Simulation summary

Calculations on Sn substitution for Co at the Σ11 (113)[1-10] symmetric tilt GB in fluorite CoSi2 (solute on the Co site 3.6 Å away from the interface plane, boundary area of 0.94 nm² per solute atom) with r2SCAN (remark: not checked against measurements) yield a segregation energy from a substitutional site in bulk CoSi2 (negative if bound) of 0.05 eV.
With LAK on r2SCAN geometries, we obtain for an O atom (bonded to 2 In and 1 Zn; 3.46 Å from the defect) at interstitial H (charge -1; as a hydroxyl; nearest metals Zn at 2.5 Å, Zn at 2.5 Å, Zn at 2.5 Å, Zn at 2.6 Å and Zn at 3.1 Å) in a-InZnO (In:Zn = 1:5) (remark: such values missed their lab check; a learned potential made the glass; it may ionize in a larger cell; metals trap two of the electrons, and in HSE06 such forms are almost never as stable as charge +1) a quadrupole coupling C_Q of ¹⁷O of 4.00 MHz.
With r2SCAN+rVV10//rev-vdW-DF2, we obtain for the reaction Rh(hfac)(CO)2* → Rh(CO)2* + hfac* on Rh(211) precovered with 5.6 NH per nm² (1.78 nm² cell, hfac: hexafluoroacetylacetonate) (remark: the same calculation in rev-vdW-DF2 missed its lab check on clean surfaces' barriers; a lower path may have been missed; the slab's lower magnetic state isn't used; DFT didn't follow the whole path) an activation barrier from the adsorbed reactant of 1.06 eV and an energy of the transition state relative to the gas-phase reactant of -2.29 eV.
With LAK on r2SCAN geometries, we obtain for an In atom (bonded to 5 O; to 6 O without the defect; 2.63 Å from the defect) at an O vacancy holding one H (charge +1; as H on metal; the missing O was bonded to 3 In and 1 Ga; nearest metals In at 2.1 Å, In at 2.1 Å, Ga at 2.4 Å, In at 2.6 Å and In at 3.6 Å) in a-InGaO (In:Ga = 3:1) (remark: such values missed their lab check, which had only other elements; a learned potential made the glass; the sign means little, as η is near 1) a quadrupole coupling C_Q of ¹¹⁵In of 214 MHz.
Calculations on the band of the O-H stretch of hydrogen-bonded OH bonded to Si (the highest in wavenumber of 4 such; one mode per cell) at the reacting site before the step Si-O-H* + HfCl4 → Si-O-HfCl3* + HCl (earlier: SiCl4 binds at O-H and loses Cl as HCl, then H2O replaces the grafted group's Cl with OH, releasing HCl (three times)) on (101)-oriented alpha-cristobalite SiO2 with 4.9 Q3 Si-OH surface sites per nm² (supercell cross-section 1.6 nm²) with PBEsol (remark: such values missed their lab check in r2SCAN+rVV10) yield a harmonic wavenumber of 3359 cm-1.
Calculations on an O atom (bonded to 3 In and 1 Ga; 2.77 Å from the defect) at an O vacancy holding two H (charge +2; as one H on metal and a hydroxyl; the missing O was bonded to 4 In; nearest metals In at 2.1 Å, In at 2.5 Å, In at 2.6 Å, In at 3.1 Å and In at 3.7 Å) in In-Ga-Zn oxide (amorphous, 3:1:1 metal atomic ratio) with r2SCAN (remark: not checked against measurements; a learned potential made the glass; without the cell's charged background, about 0.2 eV higher per unit of positive charge; with the core hole its sign may differ) yield an initial-state O 1s binding-energy shift (relative to its element's mean in the defect-free film) of 0.86 eV and an initial-state O 1s binding-energy shift (relative to the same atom without the defect) of 0.23 eV.
Calculations on a substitutional selenium dopant next to a substitutional tellurium dopant (Se_{Si}–Te_{Si}) in silicon (Si) (most stable configuration of each charge state) with HSE06 yield a relaxation volume (charge +1, Fermi level at the valence band top) of 17.1 Å³, a relaxation volume (charge +1, Fermi level at the conduction band bottom) of 14.2 Å³, a slope of the formation energy with tensile biaxial strain in the (001) plane (charge +1, Fermi level at the valence band top) of -131 meV/%, a slope of the formation energy with tensile strain under uniaxial stress along [110] (charge +1, Fermi level at the valence band top, minimum over orientations) of -87 meV/% and a slope of the formation energy with tensile strain under uniaxial stress along [110] (charge +1, Fermi level at the valence band top, maximum over orientations) of -36 meV/%.
With r2SCAN, we obtain for an In atom (with a share of the trapped electrons; neighbours O at 2.13, 2.17, 2.19 and 2.33 Å; nearest metal In at 2.98 Å; 3.35 Å from the defect) at interstitial H (charge -1; as a hydroxyl; nearest metals In at 2.4 Å, In at 2.5 Å, Zn at 2.6 Å, In at 2.7 Å and In at 2.8 Å) in a-InZnO (In:Zn = 2:1) (remark: a learned potential made the glass; it may ionize in a larger cell; metals trap two of the electrons, and in HSE06 such forms are almost never as stable as charge +1; includes a lasting rearrangement of the glass) a gain of s electrons in the atom's sphere (relative to the same atom without the defect) of 0.10.
With r2SCAN, we obtain for t-Hf0.5Zr0.5O2:Y (P42/nmc) with 12.5% Y on the cation sublattice and 3.12% charge-compensating V_O on the O sublattice (coherent with the (111) plane of the polar phase at +2% biaxial strain, in its own most stable orientation, one SQS supercell (Hf14Zr14Y4O62)) (remark: the same calculation in r2SCAN+rVV10 missed its lab check; the polar phase is strongly distorted; the tetragonal cell is distorted, and is tetragonal only on average) an energy relative to the polar Pca21 film of -21.0 meV per formula unit.
With HSE06, we obtain for P on O's site in ZrSiO4 (I41/amd) a distance from the P atom to its nearest neighbour, O (charge +1) of 1.74 Å, a displacement of the P atom from the lattice site (charge +1) of 0.74 Å, a distance from the P atom to its nearest neighbour, Si (charge 0) of 2.04 Å, a displacement of the P atom from the lattice site (charge 0) of 0.27 Å, a distance from the P atom to its nearest neighbour, Si (charge -1) of 2.01 Å and a displacement of the P atom from the lattice site (charge -1) of 0.47 Å.
Experimentally, AlN (wurtzite, P63mc) has a defect level above the valence band of 510 meV (for Mg, acceptor activation energy). Calculations on magnesium at the aluminum position (Mg_{Al}) in aluminum nitride (AlN) (spin-polarized, total moment 1 μB at charge state 0 and 0 μB at charge state -1) with HSE06 yield a transition level above valence band (0/-1) of 0.67 eV and a transition level below conduction band (0/-1) of 4.93 eV.
With r2SCAN+rVV10, we obtain for the reaction YI* + F* + HI(g) → YI2* + HF(g) at a top Y atom (originally bonded to 8 F) on (010)-oriented YF3 surface (1.66 nm^2 surface supercell) (remark: not checked against measurements) a reaction energy of the ligand's uptake of 0.19 eV.
With RPBE on r2SCAN geometries, we obtain for Zn impurity in cubic ruthenium monosilicide (RuSi) (Pm-3m, no. 221) (Δμ_i ≤ 0 and vacancy E_f ≥ 0 as the only bounds on the rich limits, no limits from other compounds) (remark: the same calculation in r2SCAN missed its lab check; may not be converged with the cell's size; this route is in doubt) an equilibrium activation energy of diffusion by Si vacancies, from its most stable site (Ru-rich) of 1.95 eV and an equilibrium activation energy of diffusion by Si vacancies, from its most stable site (Si-rich) of 2.42 eV.
Calculations on Fe on Ga's site next to interstitial H in beta-Ga2O3 (C2/m) (charge 0, spin 2, on the Ga site with 6 O at a mean 2.00 Å, about C1 symmetry) with PBEsol on HSE06 geometries yield a net spin on all the Fe atoms of 3.64 electrons, a net spin on all the Ga atoms of -0.01 electrons, a net spin on all the H atoms of 0.01 electrons and a net spin on all the O atoms of 0.37 electrons.
With harmonic transition-state theory on RPBE//rev-vdW-DF2, we obtain for the reaction Cu(P(CH3)3)(Cp)* → Cu(Cp)* + P(CH3)3* on Al-terminated θ-CuAl2(001) precovered with 21.9 Cu per nm² (cell cross-section 1.83 nm^2) (remark: the layer has a lower arrangement that the search missed; the layer is metastable; may be too fast, as any rise to the separated fragments isn't counted) a log10 of the reaction probability per collision from the gas (300 °C) of -1.3.
With r2SCAN, we obtain for a Ga vacancy with added 2 H near the interface of amorphous Al2O3 on amorphous InGaZnO4 (within non-crystalline InGaZnO4, 2.2 Å from interface no. 1) (remark: one site in one model; includes a wider rearrangement of the stack; the passivant doesn't stay bonded at the defect; an unsure charge correction; not checked against measurements) a binding energy (positive if bound) relative to 2 free H atoms (Fermi level at the VBM of amorphous InGaZnO4) of 9.22 eV.
Calculations on the reaction MoBr4* → MoBr3* + Br* on Si-terminated tetragonal MoSi2(112) precovered with 6.5 CH3 per nm² (1.24 nm² cell) with harmonic transition-state theory on optB88-vdW//rev-vdW-DF2 (remark: the same calculation in rev-vdW-DF2 missed its lab check on clean surfaces' barriers; the surface itself rearranges; the layer rearranges into a higher form than its reference, and a lower one may exist; an adsorbed state may be short-lived; the layer has a lower arrangement that the search missed; may include a further rebuilding of the surface; may be too fast, as any rise to the separated fragments isn't counted) yield a log10 of the forward rate constant in s⁻¹ (200 °C) of -0.6, a log10 of the forward rate constant in s⁻¹ (300 °C) of 1.3 and a log10 of the forward rate constant in s⁻¹ (400 °C) of 2.6.
With r2SCAN, we obtain for AlN (P63mc) with Sn on 1.39% of the Al sites (6.7×10²⁰ cm⁻³) (periodic array of neutral dopants, at the undoped r2SCAN lattice, no spin-orbit coupling) (remark: not checked against measurements) a calculated mean energy of the minority-spin Sn s level in the gap (above the valence band edge) of 4.49 eV, a calculated bottom of the minority-spin Sn s level in the gap (above the valence band edge) of 4.37 eV, a calculated top of the minority-spin Sn s level in the gap (above the valence band edge) of 4.54 eV, a filling of the minority-spin Sn s level in the gap of 0.0 % and a share on Sn of the minority-spin Sn s level in the gap of 30 %.
Calculations on hafnium at the aluminum position next to lanthanum at the aluminum position (Hf_{Al}–La_{Al}) in sapphire (alumina) (charge 0, spin 1/2, about C3 symmetry, nucleus: O with 3 Al at 1.84 to 1.98 Å and 1 Hf at 2.06 Å, 2.06 Å from the atom with the most spin, mean of 3 alike) with DD-PBE0 on HSE06 geometries yield an isotropic ¹⁷O hyperfine coupling a of 0.99 MHz, an axial ¹⁷O hyperfine coupling b (A∥ = a + 2b) of -2.58 MHz, a quadrupole coupling eQVzz/h of ¹⁷O of 2.59 MHz and a net spin on the atom (in its Voronoi cell) of 0.032 electrons.
Calculations on La on Hf's site next to interstitial H in HfSiO4 (I41/amd) (charge 0) with r2SCAN yield a Bader charge of O (one atom 3.8 Å from the defect's centre) of -1.50 e.
Calculations on the transition state for gas-phase ligand exchange between GeH4 and SiCl4 to give GeH3Cl and SiHCl3 (singlet-state reaction) with ωB97X-D3(BJ) yield a Si-H distance (forming bond) of 1.59 Å and a Si-H Mayer bond order (forming bond) of 0.56.
Calculations on parallel bilayer GaSe at the midpoint of the sliding path from AbbA BccB to AbbA CaaC (compressed along the stacking direction at 2 GPa, stacking written bottom first, anions in caps) with LDA (remark: not checked against measurements) yield an energy (enthalpy) relative to AbbA BccB stacking of 33.87 meV per unit cell and an interlayer spacing between the facing atomic planes of 2.950 Å.
With r2SCAN ΔSCF on HSE06 geometries, we obtain for a Ge atom (bonded to 1 F at 1.77 Å, 1 O at 1.89 Å and 2 Ge at 2.45 to 2.54 Å; bonded to the added F; 0.1 Å into the amorphous Al2O3 from the interface) at a Ge dangling bond (backed by three Ge) with added F (charge 0; 0.4 Å into the amorphous Al2O3 from the interface) in a stack of Al2O3/Ge(001) stack (remark: atoms' shifts narrowly missed their lab check; one small model of the interface; the defect has rebonded away from its first site; includes this model's interface dipole) a core-level Ge 2p binding-energy shift (relative to the mean line inside the Ge without the defect) of 0.60 eV.
Calculations on O diffusion along the coincidence interface of Ir(111) with N-terminated wurtzite AlN(000-1) (matched at 4:3 surface cells, rotated by 30°, AlN strained by 1% and 1%) with r2SCAN (remark: this method missed its lab check; an idealized interface; metastable, as the host can rebuild around the defect) yield an activation energy including any defect formation (along [-101]) of 0.98 eV, an activation energy including any defect formation (along [1-21]) of 0.98 eV, an activation energy in the easiest direction minus the bulk's of -1.88 eV and an activation energy in the easiest direction minus the bulk's, plus the segregation energy of -4.05 eV.